Simulation summary

AsNaZn (space group P4/nmm, No. 129), under biaxial strain of +1.5% in the (001) plane | SevenNet-l3i5 (machine-learned potential) | elastic strain energy: 1.766 meV/atom | average in-plane normal stress (+ tensile, − compressive): 0.895 GPa
ordered In0.5Ga0.5Se0.5Te0.5 (space group R3m, No. 160), +3% biaxial strain in (0001), no Poisson relaxation | DFT (LDA) | elastic strain energy: 14.69 meV/atom | average in-plane normal stress (+ tensile, − compressive): 2.609 GPa